compound & space group & method & result \\
\hline
Ca$_{2}$H$_{2}$(CN$_{2}$) & P$\bar{3}$m1, No. 164 & r²SCAN & electric field gradient (EFG) V$_{zz}$ at nitrogen nuclei 1.46 ×10²¹ V/m²; electric field gradient asymmetry η at the nitrogen nucleus 0.00; unsigned quadrupole coupling constant (QCC) of N 0.721 MHz; highest NQR transition frequency for N 0.540 MHz; electric field gradient (EFG) V$_{zz}$ at hydrogen nuclei 0.007 ×10²¹ V/m²; electric field gradient asymmetry η at the hydrogen nucleus 0.00 \\
TiV$_{3}$Ga$_{2}$C$_{2}$ & P3m1, No. 156 & r²SCAN & Ga 4p orbital occupancy per atom 2.3; normalized first moment of the occupied Ga 4p projected density of states about E$_{F}$ -3.33 eV; C 2p orbital occupancy per atom 3.3; normalized first moment of the occupied C 2p projected density of states about E$_{F}$ -4.44 eV \\